DFT results

Formula, System, Functional, Remark, Result
"W (110), bare", "reaction HfCp2Me2 → Hf(C5H5)2Me* + Me* (HfCp2Me2 = bis(cyclopentadienyl)dimethylhafnium) at a full inhibitor layer of butanal (bound by butanal → C4H7O* + ½ H2; 4.0 per nm²), less one molecule per cell,, supercell area of 1.48 nm²", r2SCAN+rVV10, "not checked against measurements; other bonds change too; the inhibitors move aside, over an unknown barrier", reaction energy (from the separated reactants to the adsorbed products) -2.04 eV
Mo(C6H6)(CO)* dissociation into Mo(C6H6)* and CO* on Mo(110), -, optB88-vdW//rev-vdW-DF2, "this method puts whole depositions too far uphill; close to its periodic image, so may depend on the cell's size", reaction energy (each species adsorbed separately) 0.57 eV